Simulation summary

| Compound | Symmetry | System | Functional | Remark | Result |
|---|---|---|---|---|---|
| low-cristobalite SiO₂(101) (single-silanol coverage: 4.9 nm⁻²) | - | band of the O-H stretch of hydrogen-bonded OH bonded to Hf and Si (one mode per cell) at the reacting site before the step O-HfCl3* + iPrOH → O-HfCl2(OiPr)* + HCl (earlier: HfCl4 binds at O-H and loses Cl as HCl), 1.6 nm² supercell | rev-vdW-DF2 | - | mean length of the stretching bonds 0.990 Å |
| amorphous Si₂N₂O terminated with 1.7 NH₂, 3.4 OH and 3.4 NH groups per nm² | - | etch step (*N)(*O)2Si(OH) + H2O(g) → (*N)(*O)Si(OH)2 + *OH (H2O breaking the Si-O back bond, with a neighbouring group of the surface as the proton's relay), Si site with initial Si-O bond lengths of 1.62, 1.63 and 1.63 Å and Si-N of 1.71 Å, cleavage of the 1.63 Å bond, 1.18 nm² surface cell | transition-state theory on RPBE//r²SCAN+rVV10 | r2SCAN+rVV10 missed its lab check on barriers; a lower path may exist; its edge-sharing tetrahedra may be unusually reactive; one patch of a glass that a learned potential made; one site of one small amorphous model; the surface is metastable, as it has a lower form | log10 of the rate of crossing the barrier in s⁻¹ (from the gas at 1 Torr, per free site, 250 °C) -19.9; log10 of the rate of crossing the barrier in s⁻¹ (from the gas at 1 Torr, per free site, 600 °C) -11.2; log10 of the rate constant of crossing the barrier in s⁻¹ (from the adsorbed state, 25 °C) -33.2; log10 of the rate constant of crossing the barrier in s⁻¹ (from the adsorbed state, 250 °C) -13.4; log10 of the rate constant of crossing the barrier in s⁻¹ (from the adsorbed state, 600 °C) -2.9 |
| ScAl₃ | Pm-3m | L1_2 structure, equibiaxial tension in the (111) plane with equal in-plane strains, free along the normal | DFT (r2SCAN) | past the first instability in r2SCAN | lowest phonon frequency (over a small supercell's wavevectors without the translations, negative if imaginary, at 12% biaxial strain) -2.01 THz; lowest phonon frequency (over a small supercell's wavevectors without the translations, negative if imaginary, at 14% biaxial strain) -2.97 THz |
| bulk diffusion of Ge in Ir | - | - | DFT-PBEsol | the same calculation in r2SCAN missed its lab check | activation energy including any defect formation 3.87 eV |
| gaseous B(O)Me | - | name: methyloxoboron | binary-encounter-Bethe (BEB) theory on G0W0 levels//ωB97X-D3(BJ) | this method missed its lab check | peak total electron-impact ionization cross section 6.04 Å² |
| oxidative addition reaction RhCl₃ + GeH₄ → RhH(GeH₃)Cl₃ in the gas phase | - | - | transition-state theory with Eckart tunneling on PW6B95-D3(BJ)//ωB97X-D3(BJ) | the same calculation in ωB97M-V missed its lab check on rates; a ground state's spin is unsure; part of the path wasn't followed, so the barrier may be higher; overstated, as the saddle lies below the reactants; may be far slower at low pressure | log10 of the rate constant in cm³ molecule⁻¹ s⁻¹ (100 °C, high-pressure limit) -9.6; log10 of the rate constant in cm³ molecule⁻¹ s⁻¹ (200 °C, high-pressure limit) -9.9; log10 of the rate constant in cm³ molecule⁻¹ s⁻¹ (300 °C, high-pressure limit) -10.4; log10 of the rate constant in cm³ molecule⁻¹ s⁻¹ (400 °C, high-pressure limit) -10.7 |
| amorphous In-Ga-Zn oxide (In:Ga:Zn = 2:1:3) | - | In atom (neighbours O at 2.15, 2.17, 2.23, 2.24 and 2.26 Å; H at 1.74 Å; nearest metal Zn at 3.00 Å; 1.74 Å from the defect) at an O vacancy holding one H (charge -1; as H on metal; the missing O was bonded to 1 In, 1 Ga and 1 Zn; nearest metals Zn at 1.7 Å, Ga at 1.7 Å, In at 2.3 Å, In at 2.8 Å and Zn at 3.2 Å) | r²SCAN ΔSCF | not checked against measurements; a learned potential made the glass; it may ionize in a larger cell; metals trap two of the electrons, and in HSE06 such forms are almost never as stable as charge +1; without the cell's charged background, about 0.2 eV higher per unit of positive charge | core-level In 3d binding-energy shift (relative to its element's mean in the defect-free film) -0.91 eV |
| zinc-blende Si₀.₅Ge₀.₅ | - | manganese-for-silicon substitution, an ordered alloy, charge +1, spin 1, about Td symmetry, nucleus: Ge with 4 Si at 2.40 to 2.41 Å, 6.07 Å from the atom with the most spin, mean of 12 alike | r²SCAN on HSE06 geometries | may be spin-contaminated | net spin on the atom (in its Voronoi cell) -0.021 electrons |
| gaseous VF5 in the saturated vapor over solid VF5 | - | chain structure, space group Pnma, 8 formula units per primitive cell | r²SCAN+rVV10//rev-vdW-DF2 | the same calculation in rev-vdW-DF2 missed its lab check on differences between like compounds; melting and decomposition are ignored | mole fraction (at the temperature where the vapor pressure is 1 Torr) 1 |
| bixbyite Y₂O₃ | - | antimony-for-yttrium substitution, Y site in a shell of 6 O, mean radius 2.28 Å, charge states 0 and -1 with net moments of 0 μB and 1 μB respectively, the 0 state being metastable | DD-r²SCAN | one charge is never the lowest (negative U); the host also self-traps holes; such values missed their lab check | vertical emission energy if radiative (hole capture at charge -1) 3.19 eV |
| (001)-oriented polar orthorhombic Hf₀.₅Zr₀.₅O₂ (space group Pca2_1) between short-circuited titanium-terminated TiN(111) electrodes | - | 8 cation planes thick, ordered alloy, rock-salt TiN strained to fit the film, abrupt single-domain model, polarization counted from cubic fluorite, with Nb in place of all the outermost cations and 1/2 O added for each outermost cation at its top interface, at the bottom electrode | LDA on r²SCAN+rVV10 geometries | the same calculation in r2SCAN+rVV10 missed its lab check; includes any change in the interface's bonding | change in the electron barrier on polarization switching (pointing away from the electrode minus toward it) 0.54 eV |
| hafnon (HfSiO₄) | - | yttrium–boron defect pair (Y_Hf–B_Si), charge -1, spin 1/2, about Cs symmetry, nucleus: O with 1 B at 1.48 Å, 1 Hf at 2.20 Å and 1 Y at 2.44 Å, with the most spin | PBEsol on HSE06 geometries | the sign means little, as η is near 1 | quadrupole coupling eQVzz/h of ¹⁷O 8.06 MHz |
| the aqueous cleavage of the Si-Si bond of Si(SiH3)2(OH)-SiH3 (a cluster model of silicon) by OH⁻ | - | no further explicit waters, etchant at 1 mol/L, associative path | ωB97M-V/C-PCM//B3LYP-D4 | this method missed its lab check; with so few waters the separated reactants lie too high, so the etchant seems too reactive | Gibbs energy of the reactant complex relative to the separated reactants (25 °C) -76.4 kJ/mol; Gibbs energy of the first transition state relative to the separated reactants (Si-O forms and H transfer, 25 °C) -20.1 kJ/mol; Gibbs energy of the first intermediate relative to the separated reactants (adduct, 25 °C) -73.8 kJ/mol; Gibbs energy of the second transition state relative to the separated reactants (Si-Si breaks, 25 °C) -63.2 kJ/mol; Gibbs energy of the second intermediate relative to the separated reactants (with the bond broken and a new group on the center, 25 °C) -84.8 kJ/mol; Gibbs energy of the third transition state relative to the separated reactants (H transfer, 25 °C) -73.7 kJ/mol |
| rhombohedral Bi₂Se₃ | R-3m | sodium-for-bismuth substitution | r²SCAN+rVV10 | - | distance from the Na atom to its nearest neighbour, Se (charge -2) 2.91 Å; displacement of the Na atom from the lattice site (charge -2) 0.01 Å |
| rutile GeO2 | P42/mnm | Si on O's site, in the growth that favours it most, with chemical potentials relative to the elements of -3.61 eV for Si and -2.73 eV for O | r²SCAN with HSE06 band edges | an unsure finite-size correction; not checked against measurements | formation energy with Fermi level at valence band top (charge +6) -5.49 eV; formation energy with Fermi level at valence band top (charge +5) -3.91 eV; formation energy with Fermi level at valence band top (charge +4) -2.77 eV; formation energy with Fermi level in mid gap 4.74 eV |
| In-Ga-Zn oxide (amorphous, 3:1:2 metal atomic ratio) | - | H atom (neighbours In at 1.79 Å (which has 4 O), Zn at 2.12 Å (4 O); nearest O at 2.37 and 2.58 Å) at an O vacancy with one H 2.7 Å away (charge 0; as H on metal; the missing O was bonded to 1 In, 1 Ga and 2 Zn; the metals nearest to the vacant site are Ga at 1.7 Å, In at 2.0 Å, Zn at 2.8 Å, Zn at 3.0 Å and Zn at 3.0 Å) | DFT (r2SCAN) | a learned potential made the glass; it may ionize in a larger cell; this form is never the stable one in HSE06 | net s spin on the atom (in its PAW sphere) 0.029 electrons |
| isolated (110)-oriented ZnO slab with 10 cation planes, cut from the F-43m zinc blende structure | - | 6 H₂O adsorbed per side per 58 Å², (2×2) surface unit cell, indices of the 4.5 × 4.5 × 4.5 Å bulk cell | one-shot HSE06 on r²SCAN+rVV10 orbitals and geometries | not checked against measurements; sensitive to the arrangement of H; the k-mesh can miss a band edge | electron affinity (from the bulk band edge, mean of both faces) 3.79 eV |
| Ga-Zn-O in the amorphous phase (Ga:Zn at. ratio 5:1) | - | O atom (bonded to 2 Ga and 1 Zn at 1.82 to 2.09 Å), undefected host, quenched structure no. 6 | r²SCAN with semicore states | such values missed their lab check; a learned potential made the glass | quadrupole coupling C_Q of ¹⁷O 5.82 MHz |
| gaseous GaCl2(NH2) | - | name: amidodichlorogallium | binary-encounter-Bethe (BEB) theory on G0W0 levels//ωB97X-D3(BJ) | this method missed its lab check | peak total electron-impact ionization cross section 11.8 Å² |
| alpha-Al₂O₃ | R-3c | silicon–carbon defect pair (Si_Al–C_O), charge +1, spin 1, about C1 symmetry, nucleus: Al with 5 O at 1.84 to 1.98 Å and 1 C at 2.00 Å, 2.0 Å from the atom with the most spin | PBEsol on HSE06 geometries | the isotropic part lacks core polarization | isotropic ²⁷Al hyperfine coupling a 20.1 MHz; axial ²⁷Al hyperfine coupling b (A∥ = a + 2b) 4.80 MHz |
| lone titanium adatom on monolayer MoTe₂ | - | no chemical reaction with the support | r²SCAN+rVV10 | this method missed its lab check | binding energy against the free atom (positive if bound) 1.82 eV |
| bare Al(111) | - | ordered monolayer of the thiol C11H24OS (R-SH → RS* + ½ H2, R = 11-hydroxyundecyl), 3.63 molecules per nm², 1 per cell | rev-vdW-DF2 | this kind of calculation missed its lab check | monolayer thickness (from the uncoated surface's top atom to the molecules', not counting H) 12.0 Å |
| In-Ga-Zn oxide (amorphous, 4:2:3 metal atomic ratio) | - | Zn atom (neighbours O at 1.92, 1.99 and 2.00 Å; H at 1.58 Å; nearest metal In at 3.02 Å; 1.58 Å from the defect) at an O vacancy with one H 3.7 Å away (charge -1; as H on metal; the missing O was bonded to 1 In, 1 Ga and 2 Zn; the metals nearest to the vacant site are Zn at 1.6 Å, In at 2.0 Å, In at 2.2 Å, Zn at 2.3 Å and Ga at 3.0 Å) | HSE06 ΔSCF on r²SCAN geometries | not checked against measurements; a learned potential made the glass; it may ionize in a larger cell; metals trap two of the electrons, and in HSE06 such forms are almost never as stable as charge +1; without the cell's charged background, about 0.2 eV higher per unit of positive charge | core-level Zn 2p binding-energy shift (relative to its element's mean in the defect-free film) -0.12 eV |
| SiH₃SiHSiH₃ on Si-terminated C54 TiSi₂(111) with preadsorbed C₆H₆ (1.7 nm⁻²) | - | 1.82 nm² surface supercell | r²SCAN+rVV10//rev-vdW-DF2 | the same calculation in rev-vdW-DF2 missed its lab check on clean surfaces; an adsorbate has partly split; the clean surface's cell may differ in width | change in adsorption energy from the clean surface (positive if weaker) -0.04 eV |